Computed values

| formula | symmetry | theory | Curie temperature [K] | mean field temperature [K] | Curie Weiss temperature [K] | magnon bandwidth [meV] | spin wave stiffness [meV Å²] | exchange stiffness [pJ/m] |
|---|---|---|---|---|---|---|---|---|
| LiV2Br6 | P-31m, No. 162 | DFT-r2SCAN | 99 | 142 | 142 | 49 | 110 | 0.99 |